- reaction Ru(dmpd)2* + O* → Ru(CH3C(CH)CHC(CH2)CH3)(dmpd)* + OH* on Ru(0001) precovered with 5.0 O per nm², 1.59 nm² cell, dmpd: 2,4-dimethylpentadienyl: r2SCAN+rVV10//rev-vdW-DF2 (remark: the same calculation in rev-vdW-DF2 missed its lab check on clean surfaces' barriers; the clean surface's cell may differ in width) coverage-induced shift of the transition-state energy from its clean-surface value, both relative to the gas phase 0.40 eV
- reaction Rh(EtCp)(chd)* → Rh(cyclo[C(CHCH3)CHCHCHCH])(chd)* + H* on Rh(211) precovered with 7.9 NH per nm², 1.78 nm² cell, chd: 1,3-cyclohexadiene: optB88-vdW//rev-vdW-DF2 (remark: the same calculation in rev-vdW-DF2 missed its lab check on clean surfaces' barriers; it binds differently on the clean surface) coverage-induced shift of the transition-state energy from its clean-surface value, both relative to the gas phase 3.00 eV
- the reaction H2* → 2 H* on Ir(111) precovered with 1.2 (Cp) per nm², 1.61 nm² cell: r2SCAN+rVV10//rev-vdW-DF2 (remark: the same calculation in rev-vdW-DF2 missed its lab check on clean surfaces' barriers; the saddle is mainly another motion than the bond's breaking; the clean surface's cell may differ in width; the clean surface's value is doubtful) coverage-induced shift of the transition-state energy from its clean-surface value, both relative to the gas phase 0.07 eV